monoclinic YMg<sub>9</sub>Zn<sub>3</sub> [No. 12] / DFT-r2SCAN / number of interstitial electrons per formula unit 0.55
tetragonal CaY<sub>5</sub>Ru<sub>4</sub> [No. 123] / DFT-r2SCAN / number of interstitial electrons per formula unit 0.54
Ca4PS2 [Cmcm] / r2SCAN+rVV10 / number of interstitial electrons per formula unit 0.31
monoclinic Sr<sub>5</sub>MnN<sub>5</sub> [No. 12] / DFT-r2SCAN / number of interstitial electrons per formula unit 0.33